Calculated properties

NbSeTe in P3m1, No. 156; r2SCAN (remark: doubtful: it includes the strain energy of another functional's geometry); E_f -0.70 eV atom⁻¹